Calculated properties

Task: estimate the HISS result for Hf on Si's site near the interface of pseudomorphic Si0.75Ge0.25 on Si(001) (2.0 Å into the Si from interface 1, at a site bonded to 4 Si, Fermi level at the VBM of Si0.75Ge0.25, against hcp Hf and Si) (remark: one site in one model; a hybrid's energy for a metal is a doubtful reference; not checked against measurements).
Answer: formation energy of the 0 charge state 2.51 eV